DFT results

When Sn(SO4)2 (C2/m) is calculated with r²SCAN+rVV10, the distance to the next valence band is 0.00 eV.